Within r²SCAN, ScTi2Ru (Immm) is found to have a mean Bader basin volume V_Bader of Sc of 11.3 Å3, a mean Bader basin volume V_Bader of Ti of 15.2 Å3 and a mean Bader basin volume V_Bader of Ru of 27.2 Å3. Sr2InVO6 (Fm-3m) was studied in r²SCAN, where its mean Bader basin volume V_Bader of Sr equals 16.2 Å3, its mean Bader basin volume V_Bader of In equals 10.5 Å3, its mean Bader basin volume V_Bader of V equals 6.0 Å3 and its mean Bader basin volume V_Bader of O equals 12.8 Å3. Within r²SCAN, Sc3MnC4 (Immm) is found to have a mean Bader basin volume V_Bader of Sc of 9.6 Å3, a mean Bader basin volume V_Bader of Mn of 12.1 Å3 and a mean Bader basin volume V_Bader of C of 12.6 Å3. Within r²SCAN, NaLi2Ru6O12 (P-6) is found to have a mean Bader basin volume V_Bader of Na of 8.7 Å3, a mean Bader basin volume V_Bader of Li of 3.1 Å3, a mean Bader basin volume V_Bader of Ru of 10.9 Å3 and a mean Bader basin volume V_Bader of O of 10.9 Å3. SrMg2In3 (#194) was studied in r²SCAN, where its mean Bader basin volume V_Bader of Sr equals 20.7 Å3, its mean Bader basin volume V_Bader of Mg equals 10.9 Å3 and its mean Bader basin volume V_Bader of In equals 39.4 Å3. Sc12Co6Ge (#204) was studied in r²SCAN, where its mean Bader basin volume V_Bader of Sc equals 13.6 Å3, its mean Bader basin volume V_Bader of Co equals 23.5 Å3 and its mean Bader basin volume V_Bader of Ge equals 37.3 Å3. Within r2SCAN+rVV10, ordered ZnTe0.75Se0.25 (#215) is found to have a mean Bader basin volume V_Bader of Zn of 16.3 Å3, a mean Bader basin volume V_Bader of Te of 38.7 Å3 and a mean Bader basin volume V_Bader of Se of 32.1 Å3. Within r²SCAN, Sr6Zn2N (#14) is found to have a mean Bader basin volume V_Bader of Sr of 27.7 Å3, a mean Bader basin volume V_Bader of Zn of 64.3 Å3 and a mean Bader basin volume V_Bader of N of 22.5 Å3. Within r²SCAN, Y2Ni3PdP4 (#115) is found to have a mean Bader basin volume V_Bader of Y of 14.2 Å3, a mean Bader basin volume V_Bader of Ni of 12.0 Å3, a mean Bader basin volume V_Bader of Pd of 16.6 Å3 and a mean Bader basin volume V_Bader of P of 16.8 Å3. C24H22CuN4O4 (#2) was studied in r2SCAN+rVV10, where its mean Bader basin volume V_Bader of N equals 12.0 Å3, its mean Bader basin volume V_Bader of H equals 6.5 Å3, its mean Bader basin volume V_Bader of Cu equals 11.3 Å3, its mean Bader basin volume V_Bader of C equals 9.8 Å3 and its mean Bader basin volume V_Bader of O equals 14.6 Å3. Within r2SCAN+rVV10, KInAs (C2/m) is found to have a mean Bader basin volume V_Bader of K of 23.1 Å3, a mean Bader basin volume V_Bader of In of 27.0 Å3 and a mean Bader basin volume V_Bader of As of 40.1 Å3. Ti2MnNiPt2Ga2 (#115) was studied in r²SCAN, where its mean Bader basin volume V_Bader of Ti equals 9.6 Å3, its mean Bader basin volume V_Bader of Mn equals 12.4 Å3, its mean Bader basin volume V_Bader of Ni equals 13.1 Å3, its mean Bader basin volume V_Bader of Pt equals 21.2 Å3 and its mean Bader basin volume V_Bader of Ga equals 13.5 Å3. Within r²SCAN, LiCa2C3H (#127) is found to have a mean Bader basin volume V_Bader of Li of 3.5 Å3, a mean Bader basin volume V_Bader of Ca of 12.6 Å3, a mean Bader basin volume V_Bader of C of 15.5 Å3 and a mean Bader basin volume V_Bader of H of 11.3 Å3. Within r²SCAN, Cu5Ag4 (#139) is found to have a mean Bader basin volume V_Bader of Cu of 11.8 Å3 and a mean Bader basin volume V_Bader of Ag of 16.9 Å3. Nb6C5 (P3112) was studied in r²SCAN, where its mean Bader basin volume V_Bader of Nb equals 12.7 Å3 and its mean Bader basin volume V_Bader of C equals 11.7 Å3. KAgSe (P4/nmm) was studied in r2SCAN+rVV10, where its mean Bader basin volume V_Bader of K equals 21.4 Å3, its mean Bader basin volume V_Bader of Ag equals 20.2 Å3 and its mean Bader basin volume V_Bader of Se equals 34.5 Å3. Sr2ScRh4As3 (#115) was studied in r²SCAN, where its mean Bader basin volume V_Bader of Sr equals 17.3 Å3, its mean Bader basin volume V_Bader of Sc equals 11.3 Å3, its mean Bader basin volume V_Bader of Rh equals 20.8 Å3 and its mean Bader basin volume V_Bader of As equals 20.2 Å3. C18H32N8O6PtS4 (P-1) was studied in r2SCAN+rVV10, where its mean Bader basin volume V_Bader of N equals 12.8 Å3, its mean Bader basin volume V_Bader of H equals 5.5 Å3, its mean Bader basin volume V_Bader of Pt equals 21.4 Å3, its mean Bader basin volume V_Bader of C equals 7.9 Å3, its mean Bader basin volume V_Bader of O equals 16.0 Å3 and its mean Bader basin volume V_Bader of S equals 25.7 Å3. Within r²SCAN, Y5Co4 (C2/m) is found to have a mean Bader basin volume V_Bader of Y of 18.4 Å3 and a mean Bader basin volume V_Bader of Co of 26.3 Å3. CuCrIrO6 (#9) was studied in r2SCAN+U, where its mean Bader basin volume V_Bader of Cu equals 9.4 Å3, its mean Bader basin volume V_Bader of Cr equals 6.7 Å3, its mean Bader basin volume V_Bader of Ir equals 10.8 Å3 and its mean Bader basin volume V_Bader of O equals 11.3 Å3. Li2AuGe (F-43m) was studied in r²SCAN, where its mean Bader basin volume V_Bader of Li equals 3.5 Å3, its mean Bader basin volume V_Bader of Au equals 29.3 Å3 and its mean Bader basin volume V_Bader of Ge equals 22.7 Å3. Within r²SCAN, Tb2Fe12P7 (#6) is found to have a mean Bader basin volume V_Bader of Tb of 14.8 Å3, a mean Bader basin volume V_Bader of Fe of 10.8 Å3 and a mean Bader basin volume V_Bader of P of 15.9 Å3. Tl2CuS6 (C2/c) was studied in r2SCAN+rVV10, where its mean Bader basin volume V_Bader of Tl equals 31.2 Å3, its mean Bader basin volume V_Bader of Cu equals 13.3 Å3 and its mean Bader basin volume V_Bader of S equals 25.7 Å3. Within r2SCAN+U, Mg14NiFeO16 (#123) is found to have a mean Bader basin volume V_Bader of Mg of 4.5 Å3, a mean Bader basin volume V_Bader of Ni of 8.7 Å3, a mean Bader basin volume V_Bader of Fe of 9.0 Å3 and a mean Bader basin volume V_Bader of O of 13.7 Å3. HfFe4P2 (P42/mnm) was studied in r²SCAN, where its mean Bader basin volume V_Bader of Hf equals 13.1 Å3, its mean Bader basin volume V_Bader of Fe equals 10.9 Å3 and its mean Bader basin volume V_Bader of P equals 16.0 Å3. Within r2SCAN+rVV10, Pt3RhTe8 (C2/m) is found to have a mean Bader basin volume V_Bader of Pt of 21.0 Å3, a mean Bader basin volume V_Bader of Rh of 17.9 Å3 and a mean Bader basin volume V_Bader of Te of 27.1 Å3. BaAg2SeS (I4cm) was studied in r2SCAN+rVV10, where its mean Bader basin volume V_Bader of Ag equals 22.4 Å3, its mean Bader basin volume V_Bader of Ba equals 27.2 Å3, its mean Bader basin volume V_Bader of Se equals 36.3 Å3 and its mean Bader basin volume V_Bader of S equals 26.1 Å3. Gd4OsCl4 (C2/c) was studied in r2SCAN+rVV10, where its mean Bader basin volume V_Bader of Gd equals 19.4 Å3, its mean Bader basin volume V_Bader of Os equals 33.4 Å3 and its mean Bader basin volume V_Bader of Cl equals 29.9 Å3. FePt2Ag (#166) was studied in r²SCAN, where its mean Bader basin volume V_Bader of Fe equals 10.6 Å3, its mean Bader basin volume V_Bader of Pt equals 17.3 Å3 and its mean Bader basin volume V_Bader of Ag equals 15.1 Å3. Within r²SCAN, CsAuI4O12 (#2) is found to have a mean Bader basin volume V_Bader of Cs of 34.4 Å3, a mean Bader basin volume V_Bader of Au of 19.6 Å3, a mean Bader basin volume V_Bader of I of 16.7 Å3 and a mean Bader basin volume V_Bader of O of 15.9 Å3. SrLaZnRuO6 (#7) was studied in r²SCAN, where its mean Bader basin volume V_Bader of Sr equals 15.4 Å3, its mean Bader basin volume V_Bader of La equals 17.7 Å3, its mean Bader basin volume V_Bader of Zn equals 8.3 Å3, its mean Bader basin volume V_Bader of Ru equals 9.6 Å3 and its mean Bader basin volume V_Bader of O equals 12.1 Å3. KSH (#11) was studied in r²SCAN, where its mean Bader basin volume V_Bader of K equals 22.3 Å3, its mean Bader basin volume V_Bader of H equals 7.5 Å3 and its mean Bader basin volume V_Bader of S equals 39.5 Å3.